Simulation summary

We ran PBEsol on the band of the C-H stretch of CH bonded to two C and O (3 modes per cell) at the reacting site after the step O-H* + Hf(OiPr)4 → O-Hf(OiPr)3* + iPrOH on α-cristobalite SiO2(101) with 4.9 single silanols per nm² (1.6 nm² cell) (remark: not checked against measurements; another conformer than in r2SCAN+rVV10; the product may have lower forms; rough, from few k-points) and found that its infrared intensity (per cell, summed over both in-plane directions) is 150 km/mol.
We ran rev-vdW-DF2 on the band of the Si-Cl stretch of Cl bonded to Si (one mode per cell) at the reacting site before the step HfCl3* → HfCl2* + Cl* (earlier: HfCl4 dissociates at its bond to Cl) on clean p(2×2)-reconstructed Si(100) surface with asymmetric dimers (computational cell 1.2 nm² in area) (remark: not checked against measurements) and found that its infrared intensity (per cell, field normal to the surface) is 15 km/mol.